First-principles data

When a (10-11)-oriented surface of rhombohedral W7Co6 (#166) (8.1 Å thick layer) is calculated with DFT (r2SCAN), the mean nearest-neighbour (NN) spacing is 2.436 Å, the separation of the film's two opposite outermost atomic planes is 7.422 Å and the separation of the closest pair of atoms is 2.256 Å.